W3NbS7Se in P3m1, no. 156, at p = 1 GPa | rev-vdW-DF2 | volume per atom 18.2 Å^3/atom
GaPd8Mn2 in C2/m, no. 12 | vdW-DF (remark: not the ground state) | net magnetization 0.84 Bohr magnetons per atom
titanium disulphide in P63/mmc, no. 194 | LDA (VWN) (remark: doubtful: it includes the strain energy of another functional's geometry) | E − E_1T 153.2 meV atom⁻¹
Al7P6Sb in Cm, no. 8, at p = 1 GPa | r²SCANh | calculated minimum direct band gap 1.277 eV
Sc6TeO12 in R-3 | SOGGA11-X | calculated band gap Eg 7.77 eV
Hf2ZrGeO8 in Cm, no. 8 | r2SCAN | formation enthalpy -3.29 eV atom⁻¹
TaFeSr2O6 in P4/mmm, no. 123, (001) plane strained biaxially by +2% | HSE06 | net magnetization 0.50 Bohr magnetons per atom
SnCuNi2 in Fm-3m, no. 225, at p = 4 GPa | HSE06 | DOS within ~0.2 eV of EF 0.360 states/eV per atom | mean Fermi speed 9.249 10⁵ m/s
Ir6VTi in P-6m2, no. 187, at p = 5 GPa | PBEsol | volume per atom 13.7 Å^3/atom
LuF3 in P63/mmc | HSE06 | calculated band gap Eg 9.96 eV
Ta2W2C3 in C2/m, no. 12 | HSE06 | elastic Debye temperature θD 494.3 K
carbonyl sulphide in R3m, no. 160, (10-10) plane strained biaxially by +1% | r²SCAN+rVV10 | volume per atom 20.1 Å^3/atom